At the PBEsol ΔSCF on r2SCAN+rVV10 geometries level, a surface Zn atom (bonded to 3 O, and to N of the adsorbate; 1.5 Å below the adsorbate-free surface's top heavy atom) beside intact adsorbed SiMe3(NMe2) on bare a-InGaZnO4 surface (coverage 0.86 per nm²) (remark: its lab check passed, but had no case like this; one small patch, and a learned potential made the glass) shows a Zn 2p3/2 relative binding energy (substrate line set to zero) of 0.19 eV.